ZrCaAsN in P4/nmm by mBJ => computed TB-mBJ direct–fundamental bandgap difference ΔEg 0.00 eV
SrBiO2Br in Cmcm by PBE => formation energy -1.94 eV atom⁻¹
PbRbF3 in R3c by r2SCAN+rVV10 => magnetic moment per atom 0.00 μ_B/atom
AgKCsSb in Pbcm by HSE06 => computed VBM–CBM gap 1.80 eV